Computed values

| Compound | Symmetry | Case | Functional | Density of states within about 0.4 eV of the Fermi level [states/eV per atom] |
|---|---|---|---|---|
| HfZrN2 | P-6m2 | C substituting for N, 12.5% C | vdW-DF-C09 | 0.244 |
| Al6TiTa | P-6m2 | neutral titanium-on-aluminum antisite (site 1 of 2), 24-atom cell | DFT (PBE) | 0.586 |